Computed values

Cu$_{2}$SnTe$_{3}$ (space group #8) by DFT-r2SCAN => volume 28.7 Å³ per atom
Ba3Sr3AgZn2 (space group P31m), neutral Sr vacancy, 27-atom cell by DFT-HSE06 => density of states within about 0.4 eV of the Fermi level 1.005 states/eV per atom
MoRh$_{3}$Al$_{2}$ (space group #123), (110) facet, 4.0 Å film by DFT-r2SCAN => surface energy 2.38 J/m²
wurtzite cadmium monosulfide, Ti-for-Cd substitution, 25% Ti by PBEsol+DMFT => largest lasting moment of a d shell in the paramagnet 1.925 μB, largest instantaneous moment of a d shell 2.108 μB
Co$_{4}$PdNi (space group #187), (11$\bar{2}$0) facet, 3.8 Å film by PBEsol+DMFT => largest lasting moment of a d shell in the paramagnet 1.678 μB, largest instantaneous moment of a d shell 1.912 μB, mass enhancement of the quasiparticles 4.893
In$_{4}$SbTe$_{3}$ (space group #139), (100) facet, 15.3 Å film by DFT-PBEsol (remark: doubtful) => density of states within about 0.2 eV of the Fermi level 0.399 states/eV per atom
MnIrCoPb (space group #44) by DFT-r2SCAN => longitudinal speed of sound in a polycrystal 4.033 km/s, transverse speed of sound in a polycrystal 1.914 km/s, elastic Debye temperature 257.1 K
Mo$_{2}$VO$_{6}$ (space group #136), neutral O-site vacancy (site 1 of 2), 36-atom cell, from the pure elements by DFT-HSE06 (remark: doubtful: it includes the strain energy of another functional's geometry) => defect formation energy 4.28 eV
TiZrCN (space group #99), B-for-C substitution (next to 5 Ti and 1 Zr), 1 in 8 by DFT-r2SCAN => density of states within about 0.4 eV of the Fermi level 0.243 states/eV per atom
Ga3Al3As5Sb (space group Pm), Be substituting for Al (site 1 of 3), 1 in 12 by DFT-r2SCAN => lattice constant a 7.028 Å, lattice constant b 4.035 Å, lattice constant c 9.952 Å, mean distance from the doped site to its 4 nearest neighbours 2.316 Å, change in volume per atom -1.239 %
ordered Ga$_{0.5}$Al$_{0.5}$As$_{0.25}$Sb$_{0.75}$ (space group #8), neutral Ga-on-Sb antisite (site 6 of 6), 48-atom cell, from the pure elements by PET-OMat-S (machine-learned potential) => defect formation energy 1.65 eV
GeBi$_{2}$S$_{2}$Te$_{2}$ (space group #160) by HSE12s => calculated smallest direct gap 1.198 eV
PbClI (space group #156), freestanding sheet, 3 layers by HSE12 => calculated smallest direct gap 3.772 eV
Au$_{3}$AgSn$_{2}$ (space group #63) by DFT-PBEsol (remark: without LO-TO splitting) => top optical phonon 174 cm⁻¹
NbW$_{3}$S$_{7}$Se (space group #156), Sb-for-S substitution (site 6 of 7), 1 in 21 by DFT (LDA) => density of states within about 0.4 eV of the Fermi level 0.351 states/eV per atom
PtPdIn (space group #12), neutral Pt-site vacancy (next to 4 In, 6 Pd and 2 Pt), 36-atom cell, from the pure elements by vdW-DF (remark: doubtful: it includes the strain energy of another functional's geometry) => defect formation energy 0.29 eV